Simulation summary

monoclinic ZrO2, interstitial H atom next to an interstitial F atom (H_{i}–F_{i}), charge -1, spin 1/2, about C1 symmetry, nucleus: Zr with 7 O at 2.11 to 2.30 Å and 1 H at 2.43 Å, with the most spin | r2SCAN on HSE06 geometries (remark: this charge is never the stable one) | net spin on the atom (in its Voronoi cell) 0.345 electrons
α-quartz SiO2 (P3_221), F-for-O substitution next to a C-for-Si substitution (FO–CSi), charge 0, spin 1/2, about C1 symmetry, nucleus: F with 1 Si at 1.58 Å, part of the defect, 2.85 Å from the atom with the most spin | PBEsol on HSE06 geometries | net spin on the atom (in its Voronoi cell) 0.004 electrons
monoclinic HfO2 (P21/c), interstitial N, charge +2, spin 1/2, about C1 symmetry, nucleus: Hf with 7 O at 2.02 to 2.24 Å and 1 N at 2.59 Å, 2.59 Å from the atom with the most spin | PBEsol on HSE06 geometries | net spin on the atom (in its Voronoi cell) 0.004 electrons
4H-SiC (P6_3mc), Fe-for-Si substitution (FeSi), 4H polytype, charge -2, spin 2, on the hexagonal site of Si, about Cs symmetry, nucleus: Si with 4 C at 1.82 to 1.91 Å, 3.07 Å from the atom with the most spin, mean of 3 alike | r2SCAN on HSE06 geometries (remark: sensitive to the k-mesh) | net spin on the atom (in its Voronoi cell) 0.024 electrons
cubic diamond (C), Mg substitutional (MgC), charge -1, spin 1/2, about C3v symmetry, nucleus: C with 4 C at 1.49 to 1.56 Å and 1 Mg at 2.55 Å, 1.49 Å from the atom with the most spin, mean of 3 alike | r2SCAN on HSE06 geometries | net spin on the atom (in its Voronoi cell) 0.000 electrons
tetragonal HfSiO4 (I4_1/amd), Hf-site vacancy (VHf), charge -1, spin 1/2, about C1 symmetry, nucleus: Hf with 8 O at 1.97 to 2.36 Å, 2.36 Å from the atom with the most spin | DD-PBE0 on HSE06 geometries (remark: this charge is never the stable one) | net spin on the atom (in its Voronoi cell) -0.008 electrons
InGaZnO4 (P2/m), Sn on Ga's site next to interstitial O, Ga and Zn ordered in rows, charge 0, spin 1/2, about C1 symmetry, nucleus: Sn with 6 O at 2.00 to 2.21 Å, part of the defect, 3.9 Å from the atom with the most spin | r2SCAN on HSE06 geometries (remark: this charge is never the stable one) | net spin on the atom (in its Voronoi cell) 0.001 electrons
A-type La2O3, La-site vacancy next to a N-for-O substitution (VLa–NO), charge +1, spin 1/2, on the O site with 4 La at a mean 2.39 Å, about C1 symmetry, nucleus: La with 7 O at 2.35 to 2.61 Å and 1 N at 2.96 Å, 2.96 Å from the atom with the most spin | DD-PBE0 on HSE06 geometries | net spin on the atom (in its Voronoi cell) 0.003 electrons
bixbyite In2O3, Ru-for-In substitution (RuIn), charge +2, spin 3/2, on the In site with 6 O at a mean 2.18 Å, about S6 symmetry, nucleus: In with 6 O at 2.10 to 2.33 Å, 3.36 Å from the atom with the most spin, mean of 6 alike | r2SCAN on HSE06 geometries | net spin on the atom (in its Voronoi cell) 0.010 electrons
3C-GaP, P-site vacancy (VP), charge -2, spin 1/2, about C2 symmetry, nucleus: P with 4 Ga at 2.36 to 2.58 Å, 4.01 Å from the atom with the most spin, mean of 2 alike | r2SCAN on HSE06 geometries (remark: this charge is never the stable one) | net spin on the atom (in its Voronoi cell) 0.020 electrons
diamond cubic Si, Al-vacancy complex (VSi–AlSi), charge -1, spin 1, about D3d symmetry, nucleus: Si with 4 Si at 2.34 to 2.36 Å, 2.35 Å from the atom with the most spin, mean of 12 alike | PBEsol on HSE06 geometries (remark: the ground state is unsure) | net spin on the atom (in its Voronoi cell) 0.022 electrons
sinoite (Si2N2O), silicon–nitrogen divacancy (VSi–VN), charge +1, spin 1, about C1 symmetry, nucleus: Si with 2 O at 1.63 to 1.64 Å and 2 N at 1.72 to 1.93 Å, part of the defect, 3.31 Å from the atom with the most spin | hybrid DFT (HSE06) | net spin on the atom (in its Voronoi cell) 0.016 electrons | net s spin on the atom (in its PAW sphere) 0.002 electrons | net p spin on the atom (in its PAW sphere) 0.005 electrons | net d spin on the atom (in its PAW sphere) 0.003 electrons
Ge-I, lattice vacancy (VGe), at the measured lattice, charge -3, spin 1/2, about C1 symmetry, nucleus: Ge with 4 Ge at 2.46 to 2.54 Å, 5.57 Å from the atom with the most spin | hybrid DFT (HSE06) (remark: probably depends on the cell's size; sensitive to the k-mesh) | net spin on the atom (in its Voronoi cell) 0.065 electrons | net s spin on the atom (in its PAW sphere) 0.007 electrons | net p spin on the atom (in its PAW sphere) 0.031 electrons | net d spin on the atom (in its PAW sphere) 0.001 electrons
alpha-Al2O3, Fe-for-Al substitution (FeAl), charge +1, spin 1, about C1 symmetry, nucleus: Fe with 6 O at 1.84 to 1.92 Å, part of the defect and with the most spin | hybrid DFT (HSE06) | net spin on the atom (in its Voronoi cell) 2.012 electrons | net s spin on the atom (in its PAW sphere) 0.012 electrons | net p spin on the atom (in its PAW sphere) 0.024 electrons | net d spin on the atom (in its PAW sphere) 1.975 electrons
rutile SnO2 (P42/mnm), vacancy of O next to a vacancy of Sn, charge -1, spin 1/2, about C1 symmetry, nucleus: Sn with 6 O at 1.97 to 2.10 Å, 3.82 Å from the atom with the most spin | DD-PBE0 on HSE06 geometries | net spin on the atom (in its Voronoi cell) 0.000 electrons
HfZrO4 (Pc), vacancy of O next to a vacancy of O, polar orthorhombic phase, Hf and Zr in alternate (001) planes, charge -1, spin 1/2, on the O site with 2 Hf and 2 Zr at a mean 2.19 Å and the O site with 2 Hf and 2 Zr at a mean 2.19 Å, about C1 symmetry, nucleus: Zr with 5 O at 2.12 to 2.28 Å, with the most spin | hybrid DFT (HSE06) (remark: this charge is never the stable one) | net spin on the atom (in its Voronoi cell) 0.390 electrons | net s spin on the atom (in its PAW sphere) 0.026 electrons | net p spin on the atom (in its PAW sphere) 0.001 electrons | net d spin on the atom (in its PAW sphere) 0.227 electrons | net f spin on the atom (in its PAW sphere) 0.001 electrons
rutile TiO2, O-site vacancy next to an Al-for-Ti substitution (VO–AlTi), charge 0, spin 1/2, about C1 symmetry, nucleus: Ti with 6 O at 1.99 to 2.08 Å, with the most spin | r2SCAN on HSE06 geometries | net spin on the atom (in its Voronoi cell) 0.514 electrons
β-Ga2O3 (C2/m), interstitial N atom (N_{i}), charge +1, spin 1, about Cs symmetry, nucleus: Ga with 5 O at 1.91 to 2.09 Å and 1 N at 2.04 Å, 2.04 Å from the atom with the most spin, mean of 2 alike | r2SCAN on HSE06 geometries | net spin on the atom (in its Voronoi cell) 0.036 electrons
zinc-blende SiGe (F-43m), P on Ge's site next to a vacancy of Si, an ordered alloy, charge -2, spin 1/2, about Cs symmetry, nucleus: Si with 4 Ge at 2.41 to 2.47 Å, 2.47 Å from the atom with the most spin, mean of 2 alike | DD-PBE0 on HSE06 geometries | net spin on the atom (in its Voronoi cell) 0.068 electrons
β-Si3N4, Pt-for-Si substitution (PtSi), charge +1, spin 1/2, about Cs symmetry, nucleus: Pt with 4 N at 1.84 to 2.00 Å, part of the defect and with the most spin | DD-PBE0 on HSE06 geometries | net spin on the atom (in its Voronoi cell) 0.394 electrons